HISS gives In4NAs3 (space group P3m1) (at 1.5 GPa) a density of states within about 0.2 eV of the Fermi level of 0.031 states/eV per atom.

PBEsol gives ordered Cs0.75Rb1.25S (space group Pm) a formation energy of -1.0 eV per atom.

PET-MAD-S 1.6 (machine-learned potential) gives Cd1 Hg3 S2 Te2 (space group R3m) a lowest optical phonon at the zone centre (negative if imaginary) of 11.86 cm⁻¹.

HSE06 predicts that Ag1 Ni1 (space group Pm-3m) has a magnetic moment of 0.1 μB per atom.